First-principles data

Within the RPA on formation and cohesion (on r²SCAN's orbitals), L12 PtNi₃ is found to have an E_coh (RPA) of 4.71 eV atom⁻¹ and a compound formation energy from RPA total energies of -0.124 eV atom⁻¹.